| crystal | method | remark | adsorption energy from the free atom (negative if bound) [eV] |
|---|---|---|---|
| single Pb adatom on F-terminated Si(111) (one F per surface Si atom) | HSE06+D3(BJ)//r2SCAN+rVV10 | the same calculation in r2SCAN+rVV10 missed its lab check on metal adatoms; the adatom is metastable, as it's lower once it enters or rearranges the surface; an idealized termination | -1.123 |
| isolated Ag_ad on Ru(0001) (biaxial tension, ε = 3%) | RPBE | the same calculation in r2SCAN+rVV10 missed its lab check on metal adatoms | -2.160 |